Calculated properties

[r2SCAN+rVV10] AlGeTe [R-3m]: largest principal effective mass of holes = 1.07 m₀, splitting between the top two valence bands at the VBM = 0.51 eV, minimum CB to CB+1 separation ΔE_min around the CBM = 1.12 eV, minimum splitting between the top two valence bands near the VBM = 0.41 eV, mean effective mass m* of the heavier charge carrier = 0.35 m₀
[r²SCAN] RbAg3Te2 [C2/m]: net magnetic moment μ = 0.0 μB per atom
[HSE06] Sr2ICl3 [Pn-3m]: calculated minimum direct band gap = 5.59 eV
[r²SCAN] Li2PNS2 [Cmc21]: mass per unit volume = 2.16 g/cm3, energy above the lowest-energy combination of other phases = 40 meV per atom, cohesion energy = 3.87 eV atom⁻¹
[r2SCAN+rVV10] ReSeS [F-43m]: effective mass of electrons = 0.46 m₀
[r2SCAN+rVV10] SrCd2As2 [P-3m1] (remark: without LO-TO splitting): highest optical phonon frequency at Γ = 170 cm⁻¹
[r²SCAN] monoclinic europium(II) orthosilicate: net magnetic moment μ = 2.0 μB per atom [experiment: Eu2SiO4 (orthorhombic, Pnma): saturation moment per atom 1.86 μB (single crystal, 0 K)]
[r2SCAN+U] Li3CrO3F [P2/m]: net magnetic moment μ = 0.0 μB per atom
[r2SCAN+rVV10] BaBeAlI7 [P1]: average volume per atom = 42 Å3/atom
[r²SCAN] SrPb(CO3)2 [R3m]: net magnetic moment μ = 0.0 μB per atom
[HSE06] KGeClF2 [P21/m]: calculated energy gap = 4.5 eV
[r²SCAN] kesterite Ag2ZnGeS4 [I-4] (remark: without LO-TO splitting): highest optical phonon frequency at Γ = 373 cm⁻¹
[r2SCAN+rVV10] delafossite copper(I) aluminate [R-3m]: ΔE_f = -2.3 eV atom⁻¹
[r²SCAN] alpha-LiAlO2 [R-3m]: mass per unit volume = 3.42 g/cm3, energy above the lowest-energy combination of other phases = -83 meV per atom, cohesion energy = 5.68 eV atom⁻¹ [experiment: density 3.4 g/cm³ (α, theoretical density)]
[r²SCAN] Ba2NBr [P-3m1]: r2SCAN high-frequency relative permittivity = 5.26
[time-dependent LDA] LiAtCl6 [R-3]: main peak position of the TDDFT energy-loss function = 20.7 eV
[r2SCAN+U] Li2TiVO4 [P2/m]: ΔE_f = -2.7 eV atom⁻¹
[r2SCAN+rVV10] Pb4HgTe5 [I4/m]: ΔE_f = -0.4 eV atom⁻¹
[r2SCAN, for the best-conducting or the mean polarisation] NbNiP [Pnma]: energy of the lowest-lying plasmon mode for the most conducting or the mean polarization = 22.70 eV
[r²SCAN] LiCaAg [Pnma]: ΔE_f = -0.2 eV atom⁻¹
[r²SCAN] ZnP4O11 (zinc ultraphosphate) [P21/c]: optical dielectric constant = 2.48, wavenumber of the softest optical phonon = 34 cm⁻¹, top of the phonon spectrum at Γ with the LO–TO correction applied = 1410 cm⁻¹, Pekar factor 1/ε_∞ − 1/ε_0 = 0.220
[r²SCAN] Ac2CdO4 [P21/c]: net magnetic moment μ = 0.0 μB per atom
[r²SCAN] ilmenite-type calcium metaplumbate [R-3]: ΔE_f = -2.0 eV atom⁻¹
[r²SCAN] CaB2C2 [I4/mcm]: static dielectric constant ε_0 = 19